Calculated properties

We ran r²SCAN ΔSCF on r²SCAN+rVV10 geometries on a C atom (in C6H10; bonded to 2 C, and to C of the surface) of reacted 3-hexyne (turned into C7H13 (with CH3 from the slab, on Si)) on amorphous SiO2 terminated with 2.1 OSiMe3 and 2.1 OH per nm² (adsorbed at an areal density of 0.69/nm²) (remark: its lab check passed, but had no case like this; one small patch, and a learned potential made the glass; the surface is metastable, as it has a lower form; other products may be lower) and found that its EB(C 1s) (adsorbate-free surface E_vac = 0, calibrated to one experimental line) is 289.23 eV.
We ran PBEsol ΔSCF on r²SCAN+rVV10 geometries on a C atom (in C9H21O3Ti; bonded to 3 H and C; one of 6 alike) of the adsorbed product of the step O-H* + Ti(OiPr)4 → O-Ti(OiPr)3* + iPrOH on hydroxylated monoclinic (-111) HfO2 with surface densities of 2.3 × 10¹⁴ cm⁻² terminal OH, 2.3 × 10¹⁴ cm⁻² bridging OH and 2.3 × 10¹⁴ cm⁻² H2O (adsorbed at an areal density of 0.76/nm²) (remark: its lab check passed, but had no case like this; the product may have lower forms) and found that its EB(C 1s) (adsorbate-free surface E_vac = 0, calibrated to one experimental line) is 289.61 eV.
When a C atom (bonded to 2 O and C, and to O of the surface) of intact adsorbed CF3COOH on (-111)-oriented monoclinic ZrO2 after surface hydroxylation (4.5 × 10¹⁴ OH/cm² in bridging sites) (adsorbed at an areal density of 0.75/nm²) is calculated with HSE06 ΔSCF on r²SCAN+rVV10 geometries (remark: its lab check passed, but had no case like this; at best metastable, as a reacted form is lower; a bond of the surface opens), the EB(C 1s) (adsorbate-free surface E_vac = 0, calibrated to one experimental line) is 294.35 eV.